Computed values

Compound & Symmetry & Case & Theory & Remark & Result & experiment \\
\hline
BaY2Si3O10 & No. 11 & - & PBE0 & - & calculated smallest valence-to-conduction band separation at the same k-point 7.43 eV; crystallographic density Dx 4.26 g cm⁻³; E_hull (compound itself excluded from the hull) -5 meV per atom & - \\
CaNi2Ge2 & I4/mmm & - & r²SCAN & - & magnetic moment per atom 0.00 μB per atom & - \\
ferroelectric LiTaO3 & R3c & - & HSE & - & calculated smallest valence-to-conduction band separation at the same k-point 5.46 eV & smallest direct gap 4.9 eV (298 K) \\
Ga2TeS2 & No. 109 & - & r²SCAN, of the electrons alone, at long wavelengths & - & Δn 0.075; refractive index (RI) 2.452 & - \\
AgCd2GaS4 & Pmn21 & - & G0W0 from r²SCAN & - & p-type Fermi surface complexity factor Nv*K* from G0W0 1.4; minimum directional hole effective mass (G₀W₀) 0.56 m₀; G0W0 hole effective mass along the heaviest direction 1.87 m₀; assured hole complexity factor (G0W0) 1.4; assured valence-band density of states effective mass in the G0W0 approximation 1.33 m₀ & - \\
Hf3C2O & Immm & (103) surface & r²SCAN & - & work function φ 2.74 eV & - \\
Ti6ON5 & C2/m & - & r²SCAN & - & shear modulus 176 GPa; E 435 GPa & - \\
NaIr4Sb12 & Im-3 & - & r²SCAN & - & crystallographic density Dx 9.07 g cm⁻³; E_hull (compound itself excluded from the hull) 20 meV per atom; E_coh 3.91 eV/atom; density of states at the Fermi level 0.29 per eV per atom & - \\
La2Co2Br & No. 187 & - & r²SCAN & - & volume 24.9 Å^3/atom & - \\
HgTa2O6 & No. 60 & - & HSE & - & κL along a at room temperature (HSE06, BTE) 2.93 W/(m K); HSE06-BTE κl ∥ b at room temperature 1.98 W/(m K); c-axis lattice thermal conductivity at room temperature from the Boltzmann transport equation with HSE06 2.92 W/(m K); Λ50 at room temperature (phonon BTE, HSE06) 11.4 nm; average lattice thermal conductivity without isotope scattering at room temperature from the Boltzmann transport equation using HSE06 2.63 W/(m K); four-phonon scattering rate normalized to the total rate for heat-carrying phonons at room temperature (BTE at the HSE06 level) 10.6 % & - \\
CuIn3Se5 & No. 1 & - & HSE & - & electron Fermi-surface complexity factor calculated with the HSE06 hybrid functional 0.9; HSE06 electron effective mass along the lightest direction 0.13 m₀; me* (HSE06, heaviest direction) 0.15 m₀; minimum vertical separation between the two lowest conduction bands near the CBM (HSE06) 2.51 eV; assured electron complexity factor (HSE06) 0.9; assured conduction-band density of states effective mass at the HSE06 level 0.13 m₀ & - \\
Sc2In2Se & R-3m & wavelength: 633, thickness: 10 & GGA-PBEsol & - & minimum plasma energy over polarizations 3.55 eV; intermediate-to-maximum principal plasma frequency ratio 1; reflectance at 633 nm 57 %; plasmonic FOM (−Re ε/Im ε) at 633 nm 0.30; CIELAB L* 76; a* (+ red, − green) 6 & - \\
CaZn5 & No. 191 & - & linear response in r²SCAN & - & electron-phonon coupling constant λ 0.44 & - \\
Cu2HgGeTe2Se2 & No. 5 & temperature: 300, mass of: Ge, mass: 28.1 & Boltzmann equation in r²SCAN+rVV10, with Ge's mass set to 28.1 & without scattering by electrons & κl,b (300 K, BTE, r2SCAN, mass substitution on one element) 1.97 W/(m K); r²SCAN Boltzmann transport lattice thermal conductivity κ_lat along c at room temperature with an artificial mass for one element 1.90 W/(m K) & - \\
LiHgPO4 & P-421m & - & TASK & - & calculated TASK lowest direct band gap minus fundamental band gap 0.65 eV & - \\
In3SnO6 & No. 148 & - & Boltzmann equation in r²SCAN & without scattering by electrons; metallic, and in good metals electrons carry most of the heat; the lattice part leaves out scattering by electrons, so may be too high & Wiedemann–Franz estimate of the electron thermal conductivity in r2SCAN at room temperature 44.00 W/(m K); ratio of maximum to minimum directional lattice thermal conductivity at room temperature from the Boltzmann transport equation with the r2SCAN functional 1.21; lattice contribution to the thermal conductivity along the least conducting axis at room temperature, calculated by solving the BTE with the r²SCAN functional 3.96 W/(m K); κl,avg at room temperature (r²SCAN) 4.5 W/(m K) & - \\
Pb2PoTe & No. 166 & - & HSE & - & calculated bandgap 0.89 eV & - \\
K2CdSiO4 & No. 29 & - & r²SCAN & without LO-TO splitting & ω_max(Γ) 958 cm-1 & - \\
Y2CSe(10-14) surface & No. 166 & - & r²SCAN & - & surface energy σ 0.79 J/m^2 & - \\
silicon monotelluride & No. 36 & - & r²SCAN+rVV10 & - & r2SCAN-BTE κl ∥ a at room temperature 13.21 W/(m K); component of the lattice thermal conductivity tensor along b at room temperature (DFT-r2SCAN, BTE) 1.58 W/(m K); lattice thermal conductivity along the c axis at room temperature (BTE, r2SCAN) 13.85 W/(m K); Λ50 at room temperature (phonon BTE, r2SCAN) 27.7 nm; lattice contribution to the thermal conductivity at room temperature (directional average, single isotope per element, r2SCAN + BTE) 10.05 W/(m K); Γ_4ph/Γ_total of heat-carrying phonons at room temperature (r2SCAN, BTE) 10.0 % & - \\
CaV4O10 & No. 25 & - & r²SCAN+U & - & E_f -2.56 eV/atom & - \\
MgZn4Te5 & No. 156 & - & DD-r²SCANH with spin-orbit coupling & - & calculated bandgap 2.28 eV & - \\
ZrCo2Si2 & No. 139 & - & r²SCAN & - & crystallographic density Dx 6.63 g cm⁻³; E_hull (compound itself excluded from the hull) -55 meV per atom; density of states at the Fermi level 0.42 per eV per atom & - \\
cadmium selenite & No. 62 & - & r²SCAN & - & optical dielectric constant calculated with r2SCAN 3.92 & - \\
Sr5Cu2O8 & No. 139 & - & r²SCAN+U & - & volume 14.2 Å^3/atom & - \\
Tc2Si & Pnma & - & r²SCAN & - & crystallographic density Dx 8.96 g cm⁻³; E_hull (compound itself excluded from the hull) 153 meV per atom; E_coh 6.00 eV/atom; density of states at the Fermi level 0.77 per eV per atom & - \\
RbBa4Sb3O & No. 140 & - & r²SCAN & - & E_f -1.55 eV/atom & - \\
AlTi2O5(110) surface & No. 63 & - & r²SCAN & - & ionization potential 3.86 eV & - \\
AgIn2SbTe2 & No. 119 & - & HSE & - & largest eigenvalue of the κl tensor at room temperature (HSE06 + BTE) 3.53 W/(m K) & - \\
zinc telluride & No. 216 & - & r²SCAN+rVV10 with the gap of HSE06, with independent particles & - & largest principal static electronic refractive index n(0) 2.73; single-oscillator energy E0 5.0 eV & - \\
UNi4Al & F-43m & - & LDA & - & K0 207 GPa & - \\
HfZr7(015) surface & No. 71 & - & r²SCAN & - & work function φ 3.64 eV & - \\